PBEsol gives Zr-alloyed polar Pca2₁ HfO2 with Zr on 75% of cation sites (zero stress, single Zr24Hf8O64 SQS, single domain, axis 1 ∥ long axis, axis 3 ∥ P (fluorite reference)) (remark: not checked against measurements) a piezoelectric constant d33 of -2.4 pm/V, a piezoelectric constant d31 of -2.3 pm/V, a piezoelectric constant d32 of -2.7 pm/V, a piezoelectric constant d15 of -2.9 pm/V, a piezoelectric constant d24 of 9.0 pm/V and a piezoelectric constant d33,f of a clamped film (along c) of -4.05 pm/V.

RPBE//rev-vdW-DF2 gives CH3CNCH3(ads) → CH3CNCH2(ads) + H(ads) on RhAl(110) with mixed Al/Rh termination (remark: not checked against measurements) a reaction energy (each species adsorbed separately) of 0.89 eV.